Computed values

When a 4-layer stack of H-MoTe2 in AbA CaC AbA BaB stacking (stacking listed bottom to top, anions in uppercase) is calculated with optB86b-vdW (remark: not checked against measurements; sensitive to the choice of valence shells), the interlayer binding energy (per interface) is 25.29 meV/Å².